At the DFT-r2SCAN level, LaRuAsN in P4/nmm shows a field gradient Vzz (La) of -17.6 ×10²¹ V/m², a field gradient's asymmetry (La) of 0.00, a quadrupole coupling size (La) of 87.5 MHz, a highest NQR line (La) of 18.8 MHz, a field gradient Vzz (Ru) of 3.61 ×10²¹ V/m² and a field gradient's asymmetry (Ru) of 0.00.
At the r2SCAN+rVV10 level, half-Heusler LaPtBi shows an electrons per atom (filled shells, Bi 6s) of 1.7, a band centre from the Fermi level (filled shells, Bi 6s) of -11.10 eV, an electrons per atom (filled shells, Bi 6p) of 3.5 and a band centre from the Fermi level (filled shells, Bi 6p) of -2.72 eV.